First-principles data

Crystal & Space group & System & Functional & Remark & Quadrupole coupling eQVzz/h of ¹⁷O [MHz] & Net spin on the atom (in its Voronoi cell) [electrons] \\
\hline
monoclinic HfO₂ & - & F at the O position paired with Si at the Hf position, charge 0, spin 1/2, on the O site with 3 Hf at a mean 2.08 Å, about C1 symmetry, nucleus: O with 1 Si at 1.72 Å and 3 Hf at 2.19 to 2.37 Å, 1.72 Å from the atom with the most spin & r2SCAN on HSE06 geometries & - & -2.95 & 0.039 \\
alpha-Al₂O₃ & R-3c & Zn at the Al position paired with Zn at the Al position, charge +1, spin 3/2, about C1 symmetry, nucleus: O with 3 Al at 1.89 to 1.98 Å and 1 Zn at 2.09 Å, 2.57 Å from the atom with the most spin & r2SCAN on HSE06 geometries & the ground state is unsure & -4.35 & 0.261 \\